DFT (PBEsol) predicts that the band of the C-H stretch of CH bonded to two C and Ru (5 modes per cell) at the reacting site after the step O-H* + RuCp2 → O-Ru(C5H5)* + CpH on hydroxyl-terminated monoclinic HfO2(-111) with 2.3 terminal and 2.3 bridged OH per nm² (1.3 nm² cell) (remark: not checked against measurements; the product may have lower forms; rough, from few k-points) has an infrared intensity (per cell, summed over both in-plane directions) of 85 km/mol.